Simulation summary

Within r²SCAN, LaRh2 on 6H-SiC(0001) is found to have an areal energy density of the interface of 1.03 J m⁻².